formula  space group  case  functional  result
Ni2Te3O8  C2/c  -  r²SCAN+DMFT at 600 K  DMFT fractional weight of one magnetic ion species in the states at the poorer gap edge 1 %
Cd<sub>5</sub>OS<sub>4</sub>  P2<sub>1</sub>, no. 4  (10-2) slab  r²SCAN+rVV10  surface energy 0.6 J/m^2
SrFeTi(PO<sub>4</sub>)<sub>3</sub>  R3c, no. 161  -  r²SCAN+U  E<sub>f</sub> -2.7 eV atom⁻¹
CaNi<sub>2</sub>GeAs  I4mm, no. 107  (105) slab, no spin  r²SCAN  surface energy 1.0 J/m^2
B<sub>10</sub>F<sub>12</sub>  I4<sub>1</sub>/a, no. 88  -  r²SCAN+rVV10  E<sub>f</sub> -2.0 eV atom⁻¹
LiAg<sub>4</sub>F<sub>5</sub>  I4, no. 79  -  r²SCAN  E<sub>f</sub> -1.5 eV atom⁻¹
BaMg<sub>2</sub>S<sub>3</sub>  Cmcm, no. 63  -  the RPA on formation and cohesion (on r²SCAN's orbitals)  RPA formation energy -1.76 eV atom⁻¹; cohesive energy E<sub>coh</sub> from ACFDT-RPA 3.88 eV atom⁻¹
Ti3VMo  P21/m  -  r²SCAN  density 5.96 g/cc; E<sub>hull</sub> (compound itself excluded from the hull) 8 meV atom⁻¹; energy of cohesion 4.92 eV atom⁻¹; DOS at E<sub>F</sub> 0.97 per eV per atom